First-principles data

Crystal; Case; Functional; Remark; Added thermal resistivity at 300 K [m K/kW]
β-N4Si3; titanium substitutional on silicon (Ti_Si), direction-averaged, at a neutral defect density of 1e20 cm^-3; HSE06 (partly with r2SCAN force constants) + T-matrix and Boltzmann transport; "the same calculation in r2SCAN missed its lab check; this method makes the pure crystal's conductivity far too high"; 4.4